How well do first-principles methods describe Ca5(AsO4)3F (P63/m)?

Density
- calculated, r2SCAN: 3.72 g/cm³
- expt.: 3.708 g/cm³ (svabite, calculated from X-ray cell)
- expt.: 3.695 g/cm³ (svabite)
- expt.: 3.52 g/cm³ (svabite, natural mineral, specific gravity)